Compound & Space group & System & Method & Remark & Mass-weighted structural difference ΔQ = (Σ m_i ΔR_i²)^½ between charge states -1 and -2 [amu^½ Å] & Largest single-atom relaxation between charge states -1 and -2 [Å] \\
\hline
HfO2 & Pca21 & interstitial O, net spin 1 μB at charge -1 and 0 μB at charge -2 & DD-r²SCAN & one charge is never the lowest (negative U) & 3.64 & 0.28 \\
α-quartz SiO2 & P3221 & F on O's site next to interstitial H, net spin 1 μB at charge -1 and 0 μB at charge -2 & HISS & it has rearranged away from the named sites; one charge is never the lowest (negative U); the pair isn't bound at some charges & 3.87 & 0.69 \\